First-principles data

AlCl3* dissociation to AlCl2* + Cl* at the (111) surface of molybdenum was studied in r²SCAN+rVV10//rev-vdW-DF2 (remark: this method puts whole depositions too far uphill), where its reaction energy at infinite separation of the adsorbed species equals -0.22 eV.

Within optB88-vdW//rev-vdW-DF2, CHCHCCH2O on Ru(10-11) (remark: the same calculation in rev-vdW-DF2 missed its lab check) is found to have a formation energy w.r.t. CH4(g) + H2O(g) + H2(g) of 2.75 eV.

Within HSE06 on r²SCAN geometries, an O atom (bonded to 1 In, 1 Ga and 1 Zn; 2.92 Å from the defect) at an O vacancy (charge +2; the missing O was bonded to 2 In, 1 Ga and 1 Zn; nearest metals Ga at 2.0 Å, In at 2.1 Å, In at 2.5 Å, Zn at 2.6 Å and Zn at 3.2 Å) in amorphous mixed oxide of indium, gallium and zinc in the atomic proportions 4:2:3 (remark: such values missed their lab check; a learned potential made the glass) is found to have a ¹⁷O QCC (C_Q) of 4.87 MHz.

Within DFT (PBEsol), Mn on Ti's site in rock-salt TiN (space group Fm-3m) (remark: not checked against measurements) is found to have an elastic dipole P, with P_ij = P δ_ij (positive for expansion of the host) of -0.6 eV.

Within rev-vdW-DF2 on r²SCAN+rVV10 geometries, 1T-PtS2 monolayer, free-standing, with one top-side S point vacancy and one Ga atom (remark: not checked against measurements; a lower state that displaces an atom of the sheet isn't counted) is found to have a barrier to cross the sheet from its most stable binding site of 1.66 eV.

Within HSE06 on r²SCAN geometries, an O atom (bonded to 1 In, 1 Ga and 1 Zn; 3.63 Å from the defect) at interstitial H (charge -1; as a hydroxyl; nearest metals Zn at 2.4 Å, Zn at 2.4 Å, Zn at 2.4 Å, Zn at 2.9 Å and Zn at 3.0 Å) in amorphous InGaZnO4 (remark: such values missed their lab check; a learned potential made the glass; metals trap two of the electrons, and in HSE06 such forms are almost never as stable as charge +1; includes a lasting rearrangement of the glass) is found to have a ¹⁷O QCC (C_Q) of -4.49 MHz.

the gas-phase DEA channel MnI(CO) + e⁻ → MnI⁻ + CO was studied in B2GP-PLYP-D3(BJ)//ωB97X-D3(BJ) (remark: not checked against measurements; spin-contaminated), where its thermochemical reaction threshold ΔE(0 K) equals -1.24 eV.

A Si atom (bonded to 3 Cl and Si) of intact adsorbed Si2Cl6 on amorphous Al2O3 surface with OH at an areal density of 7.2 nm⁻² (adsorption density 0.90 nm⁻²) was studied in r²SCAN on r²SCAN+rVV10 geometries (remark: one small patch, and a learned potential made the glass; the surface is metastable, as it has a lower form; a bond of the surface opens), where its Bader atomic charge q(Si) in the electronic ground state equals 2.04 e, its Bader charge on core-ionised Si, counting the hole's positive charge equals 1.38 e and its adsorbate Bader electron gain in the core-hole state (overstates charge transfer) equals 0.09.

Within DFT (PBEsol), wurtzite AlN co-doped with Ga (12.5% of cation sites) and Gd (12.5% of cation sites) (stress-free, Al36Ga6Gd6N48 SQS supercell, one configuration, monodomain) (remark: the same calculation in r2SCAN+rVV10 missed its lab check) is found to have a d33 of 8.3 pm/V, a d31 of -3.7 pm/V, a d15 of -4.8 pm/V and a d33,f (clamped film, along c) of 5.44 pm/V.

Within r2SCAN meta-GGA, the point defect Nb_Si in low quartz (SiO2) (lowest-energy configuration for each charge state) (remark: the supercell may bias an open shell's anisotropy; not checked against measurements) is found to have a lowest eigenvalue of the elastic dipole tensor in charge state 0 (positive for lattice expansion) of 1.0 eV, an intermediate eigenvalue of the elastic dipole tensor in charge state 0 (positive for lattice expansion) of 2.8 eV and a highest principal component of the elastic dipole tensor, P_max (charge state 0, positive for expansion of the host) of 8.4 eV.

Within PBE0-D3(BJ)//ωB97X-D3(BJ), the gas-phase ion-pair formation e⁻ + (SiMe2OMe)2O → CH3OSi(CH3)OSi(CH3)2OCH3⁺ (rearranged) + CH3⁻ + e⁻ (parent molecule: 1,3-dimethoxytetramethyldisiloxane) (remark: not checked against measurements) is found to have a thermochemical reaction threshold ΔE(0 K) of 8.78 eV.

Within LAK on r²SCAN geometries, an O atom (bonded to 2 Ga and 2 Zn at 1.85 to 2.43 Å) in amorphous mixed oxide of indium, gallium and zinc in the atomic proportions 1:3:6 (melt-quench model no. 4, without defects) (remark: such values missed their lab check; a learned potential made the glass) is found to have a ¹⁷O QCC (C_Q) of 3.44 MHz.

V-doped t-Hf0.5Zr0.5O2 (P42/nmc) with 12.5% of cation sites substituted and 3.12% of cation sites vacant for charge compensation (unstressed, disorder represented by a single Zr14Hf13V4O64 quasirandom cell) was studied in r²SCAN+rVV10 (remark: the tetragonal cell is distorted, and is tetragonal only on average), where its effective coordination number of vanadium equals 4.2, its average bond distance of V to its bonded neighbors equals 1.760 Å, its effective coordination number of hafnium equals 6.3, its average bond distance of Hf to its bonded neighbors equals 2.116 Å, its effective coordination number of zirconium equals 6.5 and its average bond distance of Zr to its bonded neighbors equals 2.137 Å.

Within transition-state theory on rev-vdW-DF2//r²SCAN+rVV10, the reaction HfCp(NMe2)3 → Hf(C5H5)(NMe2)2* + NMe2* (HfCp(NMe2)3 = (cyclopentadienyl)tris(dimethylamido)hafnium) at a full inhibitor layer of ethanol (bound by EtOH → C2H5O* + ½ H2; 4.7 per nm²), less one molecule per cell, on clean (111) surface of copper (1.48 nm² slab cell, gas phase at 10 Pa) (remark: not checked against measurements; a product has no bond to the surface, and might desorb; an unconfirmed saddle; includes a rearrangement of the surface; the inhibitors move aside, over an unknown barrier; the product can fall back, so it assumes a further step that takes 1 s; with estimated vibrations) is found to have a common logarithm of the net per-site reaction rate in s⁻¹ at 150 °C, competition from other reactions ignored of -8.7, a common logarithm of the net per-site reaction rate in s⁻¹ at 250 °C, competition from other reactions ignored of -10.3 and a common logarithm of the net per-site reaction rate in s⁻¹ at 350 °C, competition from other reactions ignored of -11.4.

gaseous AlC6H16NO in the saturated vapor over solid Al2(dmae)2(Me)4 (molecular crystal, space group Pccn, 4 formula units per primitive cell, hypothetical packing copied from the In analogue) was studied in r²SCAN+rVV10//rev-vdW-DF2 (remark: the same calculation in rev-vdW-DF2 missed its lab check on differences between like compounds; melting and decomposition are ignored), where its gas-phase mole fraction at the 1 Torr saturation temperature equals 0.0029.

Zn-doped GaN (P63mc, 2.08% of Ga sites substituted, 9.2×10²⁰ cm⁻³) (periodically repeated neutral dopants, lattice constants fixed at the undoped r2SCAN values, no SOC) was studied in LAK on r²SCAN geometries (remark: the same calculation in HSE06 missed its lab check), where its computed E_g(charged) − E_g(neutral) for the undoped host with as many holes in jellium equals 0.020 eV, its blue shift of the absorption edge of the undoped host at the same hole concentration in jellium equals 0.247 eV, its hole optical mass in the jellium-doped pure host at equal carrier density equals 1.47 m₀ and its unscreened ħω_p (undoped host, same hole concentration in jellium) equals 0.925 eV.

the gas-phase DEA channel B(SiH3)Cl2 + e⁻ → BCl2⁻ + SiH3 was studied in CCSD(T)//ωB97X-D3(BJ) (remark: not checked against measurements), where its thermochemical reaction threshold ΔE(0 K) equals 2.23 eV.

Within r²SCAN+rVV10 on rescaled r²SCAN geometries, Cl bound to the Ti vacancy in TiAl3 (space group #139) (Cl with 3 Ti and 9 Al neighbors, one Al leaving its site to form the antisite Al_Ti) (remark: not checked against measurements) is found to have a binding energy of interstitial chlorine to the vacancy excluding ZPE (positive for attraction) of 3.38 eV and a Cl–vacancy binding energy (relative to interstitial Cl, positive for attraction, with r2SCAN ZPE correction) of 3.40 eV.

MgOs3B4 (space group #63) (r²SCAN geometry, a < c < b setting) was studied in r²SCAN+SOC, where its areal ballistic conductance for transport normal to the (001) plane equals 0.549 ×10¹⁵ S/m², its areal ballistic conductance for transport normal to the (100) plane equals 0.438 ×10¹⁵ S/m², its areal ballistic conductance for transport normal to the (010) plane equals 0.196 ×10¹⁵ S/m², its areal ballistic conductance for transport normal to the (110) plane equals 0.427 ×10¹⁵ S/m², its areal ballistic conductance for transport normal to the (101) plane equals 0.449 ×10¹⁵ S/m² and its areal ballistic conductance for transport normal to the (011) plane equals 0.457 ×10¹⁵ S/m².

Within r²SCAN ΔSCF, the Ge_Si-Sb_Si complex in Si (charge +1, atom: Si with 3 Si at 2.34 to 2.35 Å and 1 Sb at 2.55 Å, 2.6 Å from the defect) (remark: such values missed their lab check; one k-point can split like atoms by about 0.3 eV; the frozen core may make Si's shifts 10 to 20% too large) is found to have a Si 2p core-level shift (CLS) referenced to the ideal bulk crystal of 0.58 eV, a Si 2p BE shift due to initial-state effects, relative to the perfect lattice of 0.62 eV and a screening contribution to the Si 2p binding-energy shift with respect to the pristine crystal of -0.04 eV.

An In atom (bonded to 6 O at 2.10 to 2.49 Å) in amorphous mixed oxide of indium, gallium and zinc in the atomic proportions 2:1:1 (melt-quench model no. 2, without defects) was studied in r2SCAN meta-GGA (remark: such values missed their lab check, which had only other elements; a learned potential made the glass), where its C_Q (e²qQ/h) of ¹¹⁵In equals 233 MHz and its EFG asymmetry parameter η equals 0.64.

Substitutional Ni on the Ag site at the (111) intrinsic stacking fault in Ag (space group #225) was studied in r2SCAN meta-GGA (remark: this method missed its lab check), where its change in fault energy per 1% of sites, estimated for a dilute random solid solution equals 1.4 mJ/m².

Within rev-vdW-DF2, one molybdenum atom incorporated on the silicon sublattice of CoSi2 at 3.8 Å below the Co/Si-terminated (110) face (remark: this method missed its lab check on pure metals) is found to have a formation energy of substitutional Mo on the Si site (referenced to the elemental solids) of 0.74 eV.

The point defect Ni_Hf in monoclinic HfO2 (space group #14) (charge 0, spin 1, about C1 symmetry, nucleus: Ni with 6 O at 1.86 to 2.18 Å, part of the defect and with the most spin) was studied in DD-PBE0 on HSE06 geometries (remark: not checked against measurements; the ground state is unsure), where its eQV_zz/h for ⁶¹Ni equals -32.4 MHz.